{"compound": "ZnSrBaAsSb", "space_group": "Pm, no. 6", "method": "rev-vdW-DF2", "ΔH_mix relative to Ba2ZnAsSb (P21/m) and Sr2ZnAsSb (P21/m) [meV per atom]": 3.775}
{"compound": "Zn2SrBa3As2Sb2", "space_group": "Pm, no. 6", "method": "LDA", "ΔH_mix relative to Ba2ZnAsSb (P21/m) and Sr2ZnAsSb (P21/m) [meV per atom]": 3.575}